{"formula": "rhombohedral zirconium gallium phosphide Zr2GaP", "sg": "No. 166", "xc": "PBEsol", "remark": "doubtful", "resistivity at 300 K [μΩ cm]": 64}
{"formula": "B2 TiRh", "sg": "Pm-3m", "xc": "vdW-DF-cx+SOC", "density of states within about 0.2 eV of the Fermi level [states/eV per atom]": 1.437}
{"formula": "BaC2", "sg": "C2/c", "xc": "r2SCAN", "calculated band gap [eV]": 2.3}
{"formula": "orthorhombic scandium indium nitride Sc5In3N8", "sg": "No. 47", "xc": "PBEsol", "lowest optical phonon at the zone centre (negative if imaginary) [cm⁻¹]": 103.0}
{"formula": "monoclinic AlGaO3", "sg": "C2/m", "xc": "r2SCAN", "shear modulus (Hill average) [GPa]": 94.31, "Young's modulus (Hill average) [GPa]": 243.7, "highest zone-centre vibration of the computed cell [cm⁻¹]": 810.9, "energy of mixing from Ga2O3 and Al2O3 in the C2/m structure [meV/atom]": 13.50, "Poisson's ratio (Hill average)": 0.292, "longitudinal speed of sound in a polycrystal [km/s]": 8.191}
{"formula": "tetragonal Cd-Pt-Ag compound Cd2PtAg", "sg": "No. 123", "xc": "r2SCAN", "energy of formation [eV per atom]": -0.2}
{"formula": "tetragonal Ti-Cu-Pd compound Ti2CuPd5", "sg": "No. 139", "case": "-1.2% biaxial strain in the (001) plane", "xc": "EAM (force field)", "lowest optical phonon at the zone centre (negative if imaginary) [cm⁻¹]": 49.63}
{"formula": "Sr2Ca2As2S", "sg": "I4/mmm", "xc": "PBEsol", "energy of formation [eV per atom]": -1.3}